Crystal, Space group, Theory, Result
BaAg3In2, P6/mmm, r2SCAN meta-GGA, Bader partial charge averaged over Ba sites 1.23 e; Bader partial charge averaged over Ag sites -0.45 e; Bader partial charge averaged over In sites 0.07 e
CrPd5S, P4/mmm, r2SCAN meta-GGA, Bader partial charge averaged over Cr sites 1.00 e; Bader partial charge averaged over Pd sites -0.13 e; Bader partial charge averaged over S sites -0.37 e
Y2CoRhAl, Imm2, r2SCAN meta-GGA, Bader partial charge averaged over Y sites 1.56 e; Bader partial charge averaged over Co sites -1.78 e; Bader partial charge averaged over Rh sites -2.28 e; Bader partial charge averaged over Al sites 0.94 e
TlFe2Cl8, C2/m, r2SCAN+U+rVV10, Bader partial charge averaged over Tl sites 1.10 e; Bader partial charge averaged over Fe sites 1.59 e; Bader partial charge averaged over Cl sites -0.53 e
K2AgH3, Cmce, r2SCAN meta-GGA, Bader partial charge averaged over K sites 0.79 e; Bader partial charge averaged over Ag sites -0.02 e; Bader partial charge averaged over H sites -0.52 e
Hf3Pd4Sb4, Pm, r2SCAN meta-GGA, Bader partial charge averaged over Hf sites 1.61 e; Bader partial charge averaged over Pd sites -0.68 e; Bader partial charge averaged over Sb sites -0.53 e
NiPdCu, I4mm, r2SCAN meta-GGA, Bader partial charge averaged over Ni sites 0.15 e; Bader partial charge averaged over Pd sites -0.26 e; Bader partial charge averaged over Cu sites 0.11 e
Ag2Zn2Ga7, C2/c, r2SCAN meta-GGA, Bader partial charge averaged over Ag sites -0.24 e; Bader partial charge averaged over Zn sites 0.08 e; Bader partial charge averaged over Ga sites 0.04 e